We ran rev-vdW-DF2 on the AlCl3I adsorbate on the Al/Sc-terminated Al3Sc(111) facet (remark: this method missed its lab check) and found that its formation energy (reference phases: Al(s), HCl(g), HI(g), H2(g)) is -6.06 eV.

When adsorbed PF on the Si-terminated (011) facet of IrSi (axes chosen so that b < a < c) is calculated with RPBE//rev-vdW-DF2 (remark: the same calculation in rev-vdW-DF2 missed its lab check), the reaction energy to form it from the gases HF, PH3 and H2 is -1.01 eV.

When Ta(CH3O) adsorbed on the (10-12) facet of TaSi2 with Si as the terminating layer is calculated with r2SCAN+rVV10//rev-vdW-DF2 (remark: the same calculation in rev-vdW-DF2 missed its lab check), the formation energy (reference phases: Ta(s), CH4(g), H2O(g), H2(g)) is -0.43 eV.

When V_O near the a-HfO2/a-InGaZn4O7 interface (0.2 Å into the amorphous HfO2 from interface 1, at a site bonded to 2 Hf + 1 Zn, Fermi level at the VBM of amorphous InGaZn4O7, against O2 molecules) is calculated with HISS (remark: one site in one model; the defect moves or rebonds away from this site; a lower structure may be missing; not checked against measurements), the E_f (q = +2) is -4.22 eV.

We ran RPBE//rev-vdW-DF2 on CH3N(CH2)CHCH(O)N(CH3)CH3 on Co(0001) (remark: the same calculation in rev-vdW-DF2 missed its lab check) and found that its reaction energy of formation from gaseous CH4, NH3, H2O and H2 is 9.73 eV.

When CHOH/NiSi(010) (Ni/Si-terminated, axis convention b < a < c) is calculated with r2SCAN+rVV10//rev-vdW-DF2 (remark: the same calculation in rev-vdW-DF2 missed its lab check), the reaction energy to form it from the gases CH4, H2O and H2 is 0.98 eV.

When one H2O inserted into the amorphous In2O3 network as either an intact molecule or a pair of hydroxyls (mean over sites beside voids, Fermi level at the conduction band minimum, against water vapour) is calculated with DD-PBE0 (remark: a learned potential made the glass; not checked against measurements, and a related check on crystals missed; without dispersion), the formation energy (charge 0, as two hydroxyls) is -1.15 eV and the formation energy (charge 0, as a whole molecule) is -0.47 eV.

When CH3N(CH)N on Pt(111) is calculated with optB88-vdW//rev-vdW-DF2 (remark: the same calculation in rev-vdW-DF2 missed its lab check), the reaction energy to form it from the gases CH4, NH3 and H2 is 3.64 eV.

When V_O near the m-HfO2(001)/a-SiO2 interface (3.4 Å into the monoclinic HfO2 from interface 1, at a site bonded to 3 Hf, Fermi level at the VBM of monoclinic HfO2, against O2 molecules) is calculated with HISS (remark: one site in one model; not checked against measurements), the E_f (q = 0) is 6.85 eV, the E_f (q = -1) is 13.02 eV and the E_f (q = -2) is 18.95 eV.

We ran rev-vdW-DF2 on SiH2Cl adsorbed on the Si-terminated C54 TiSi2(111) surface (remark: this method missed its lab check) and found that its reaction energy to form it from the gases SiH4, HCl and H2 is -1.35 eV.

We ran rev-vdW-DF2 on O/Ru(0001) (EtCp precoverage 1.3 nm⁻²) (1.59 nm² cell) (remark: this method missed its lab check on clean surfaces) and found that its ΔE_form (ref. H2O(g) and H2(g)) is -0.68 eV.

We ran optB88-vdW//rev-vdW-DF2 on CCHCHC on Ni(111) (remark: the same calculation in rev-vdW-DF2 missed its lab check) and found that its ΔE_form (ref. CH4(g) and H2(g)) is 4.88 eV.

We ran rev-vdW-DF2 on Al(CH3CH(CH2)CH3)2Cp adsorbed on Al-terminated Al3Ta(110) (remark: this method missed its lab check; some starts fell apart, so it may be short-lived) and found that its formation energy E_f with respect to Al(CH3CH(CH2)CH3)2Cp(g) is -1.10 eV and its formation energy (reference species: Al(s), CH4(g), H2(g)) is 9.79 eV.

When CH3CH(CH3)N adsorbed on the (111) facet of NiSi2 with Si as the terminating layer is calculated with RPBE//rev-vdW-DF2 (remark: the same calculation in rev-vdW-DF2 missed its lab check), the reaction energy to form it from the gases CH4, NH3 and H2 is 3.59 eV.

We ran HSE06 on chlorine substituting for oxygen in amorphous gallium zinc oxide with Ga:Zn = 5:1 (at an O site originally bonded to Ga at 1.87 Å, Ga at 1.93 Å, Ga at 1.95 Å, Fermi level at the conduction band minimum, against ½Cl2 and ½O2) (remark: a learned potential made the glass; not checked against measurements; one site in one model; includes a lasting rearrangement of the glass) and found that its E_f (q = +1) is 3.29 eV and its E_f (q = -1) is 3.33 eV.

We ran optB88-vdW//rev-vdW-DF2 on Mo((CH3)3CN)(N(CH3)2) adsorbed on Mo(321) (remark: the same calculation in rev-vdW-DF2 missed its lab check; a ligand is bound by another atom than usual) and found that its formation energy (reference phases: Mo(s), CH4(g), NH3(g), H2(g)) is 1.52 eV.

We ran r2SCAN+rVV10//rev-vdW-DF2 on NH2NH adsorbed on Ir(111) precovered with 3.9 NH per nm² (1.03 nm² cell) (remark: the same calculation in rev-vdW-DF2 missed its lab check on clean surfaces; the layer has a lower arrangement that the search missed; the search may have missed a lower arrangement of the layer) and found that its ΔE_form (ref. NH3(g) and H2(g)) is 1.09 eV and its change in adsorption energy relative to the clean surface (positive = weaker binding) is 0.82 eV.

When Al(CH3CH(CH2)CH3)2 adsorbed on Al/Rh-terminated RhAl(110) is calculated with RPBE//rev-vdW-DF2 (remark: the same calculation in rev-vdW-DF2 missed its lab check), the formation energy (reference species: Al(s), CH4(g), H2(g)) is 5.82 eV.

We ran rev-vdW-DF2 on the Hf(NH)I2 adsorbate on the Hf/N-terminated HfN(100) facet (remark: this method missed its lab check; the program warned about an electronic state) and found that its formation energy (reference phases: Hf(s), HI(g), NH3(g), H2(g)) is -5.89 eV.

When cyclo[CCCH2CH2CCHCH2CH] adsorbed on Rh(211) is calculated with r2SCAN+rVV10//rev-vdW-DF2 (remark: the same calculation in rev-vdW-DF2 missed its lab check; the slab's lower magnetic state isn't used), the ΔE_form (ref. CH4(g) and H2(g)) is 7.90 eV.

We ran DD-PBE0 on a molecule of O2 occupying an interstice of the amorphous Ga2O3 network (at a site beside a void where it rests at charge 0 as a triplet O2 molecule, with O bonded to no metal, and O bonded to no metal, Fermi level at the conduction band minimum, against O2 gas) (remark: a learned potential made the glass; not checked against measurements, and a related check on crystals missed; without dispersion; one site in one model) and found that its E_f (q = 0) is 0.61 eV, its E_f (q = -1) is -0.82 eV and its E_f (q = -2) is -2.32 eV.

We ran HSE06 (relaxed in HSE06) on interstitial Cl in amorphous In-Ga-Zn oxide (In:Ga:Zn = 4:1:1) (at a site where it rests at charge -1 as a chloride ion, with Cl bonded to In at 2.59 Å, In at 2.72 Å, In at 2.72 Å, Fermi level at the conduction band minimum, against ½Cl2) (remark: a learned potential made the glass; not checked against measurements; one site in one model) and found that its E_f (q = -1) is -0.49 eV.

When Ta(N(CH3)2)4N adsorbed on N-terminated ε-TaN(10-11) is calculated with rev-vdW-DF2 (remark: this method missed its lab check; some starts fell apart, so it may be short-lived), the formation energy (reference phases: Ta(s), CH4(g), NH3(g), H2(g)) is 2.12 eV.

When the SiClI2 adsorbate on the Co/Si-terminated CoSi2(110) facet is calculated with optB88-vdW//rev-vdW-DF2 (remark: the same calculation in rev-vdW-DF2 missed its lab check; some starts fell apart, so it may be short-lived), the reaction energy of formation from gaseous HCl, SiH4, HI and H2 is -3.92 eV.

We ran HSE06 on O2 as a molecular interstitial in a low-density model of amorphous InGaZnO4 at 4.75 g/cm³ (at a site beside a void where it rests at charge 0 as a triplet O2 molecule, with O bonded to no metal, and O bonded to no metal, Fermi level at the conduction band minimum, against O2 gas) (remark: a learned potential made the glass; not checked against measurements, and a related check on crystals missed; without dispersion; one site in one model) and found that its E_f (q = 0) is 0.01 eV, its E_f (q = -1) is -0.42 eV and its E_f (q = -2) is -0.56 eV.

We ran RPBE//rev-vdW-DF2 on OH adsorbed on Si-terminated PtSi(011) (axes b < a < c) (remark: the same calculation in rev-vdW-DF2 missed its lab check) and found that its ΔE_form (ref. H2O(g) and H2(g)) is -1.21 eV.

When WHBr on W(110) is calculated with RPBE//rev-vdW-DF2 (remark: the same calculation in rev-vdW-DF2 missed its lab check), the E_f relative to W(s) and HBr(g) is -1.23 eV.

We ran rev-vdW-DF2 on the COH adsorbate on the Co/Si-terminated CoSi(100) facet (remark: this method missed its lab check) and found that its reaction energy to form it from the gases CH4, H2O and H2 is 2.15 eV.

We ran RPBE//rev-vdW-DF2 on CH2CHO on Cu(111) (remark: the same calculation in rev-vdW-DF2 missed its lab check) and found that its reaction energy to form it from the gases CH4, H2O and H2 is 3.65 eV.

When SiN(CH3)2 on Si-terminated RhSi(011) in the MnP structure, indexed with b < a < c is calculated with RPBE//rev-vdW-DF2 (remark: the same calculation in rev-vdW-DF2 missed its lab check), the reaction energy of formation from gaseous CH4, NH3, SiH4 and H2 is 1.77 eV.

When oxygen interstitial (O_i) in a-In-Ga-Zn-O with In:Ga:Zn = 2:1:2 (at a site where it rests at charge 0 as a peroxide ion, with O bonded to Ga at 1.98 Å, In at 2.24 Å, and O bonded to Zn at 1.95 Å, Zn at 1.99 Å, Fermi level at the conduction band minimum, against ½O2) is calculated with HSE06 (relaxed in HSE06) (remark: a learned potential made the glass; not checked against measurements, and a related check on crystals missed; one site in one model), the E_f (q = 0) is 0.83 eV and the E_f (q = -2) is -0.91 eV.

We ran HSE06 on fluorine interstitial (F_i) in a-In-Ga-Zn-O with In:Ga:Zn = 2:1:1 (at a site where it rests at charge -1 as a fluoride ion, with F bonded to Zn at 1.96 Å, Zn at 2.03 Å, Fermi level at the conduction band minimum, against ½F2) (remark: a learned potential made the glass; not checked against measurements; one site in one model) and found that its E_f (q = -1) is -2.99 eV.